We ran r2SCAN ΔSCF on W on In's site next to Zn on Ga's site in InGaZnO4 in P2/m (Ga and Zn ordered in rows, charge +2, on the In site with 6 O at 2.15 to 2.21 Å, atom: Zn with 5 O at 1.96 to 2.18 Å, part of the defect) (remark: such values missed their lab check, which had only other elements) and found that its core-level Zn 2p binding-energy shift (relative to the perfect crystal) is 0.34 eV, its initial-state part of the Zn 2p shift (relative to the perfect crystal) is 0.41 eV and its final-state (screening) part of the Zn 2p shift (relative to the perfect crystal) is -0.07 eV.
When a Zn atom (neighbours O at 1.82, 1.84 and 1.96 Å; nearest metal Zn at 2.68 Å; 2.73 Å from the defect) at an O vacancy (charge +2; the missing O was bonded to 1 In and 3 Zn; nearest metals In at 2.1 Å, Zn at 2.3 Å, Zn at 2.7 Å, Zn at 3.1 Å and Zn at 3.2 Å) in amorphous ternary oxide containing indium and zinc in a mole ratio of 1 to 3 is calculated with LAK ΔSCF on r2SCAN geometries (remark: not checked against measurements; a learned potential made the glass; without the cell's charged background, about 0.2 eV higher per unit of positive charge), the core-level Zn 2p binding-energy shift (relative to its element's mean in the defect-free film) is 0.59 eV.